{"compound": "otherwise H-terminated Si(001)-(2×1)", "system": "reaction SiH3Cl(g) → SiH2Cl* + H* (dissociative adsorption) at neighbouring atoms of two dimers in one row (bare Si and bare Si), lateral cell area of 2.36 nm²", "method": "r2SCAN+rVV10", "Si-Si distance at the transition state (a bond that the reaction forms) [Å]": 3.04, "H-Si distance at the transition state (a bond that the reaction forms) [Å]": 2.35, "Si-H distance at the transition state (a bond that the reaction breaks) [Å]": 1.51, "lower bound on the transition state's imaginary frequency [cm-1]": 193}